Computed values

* slab model of the tetragonal HfO2 (101) surface (P42/nmc, free-standing, 5 cation layers), (a, b, c) = (3.6, 3.6, 5.2) Å for indexing, 2:1 F-for-O exchange on both faces, 1 O replaced per face per 45 Å² cell: r2SCAN+rVV10 (remark: not checked against measurements; it may have no barrier to the lower form; only metastable) effective co-ordination number of cation layer 1, counting inwards from each face and averaging the two 5.8, effective co-ordination number of cation layer 2, counting inwards from each face and averaging the two 6.7, effective co-ordination number of cation layer 3, counting inwards from each face and averaging the two 6.8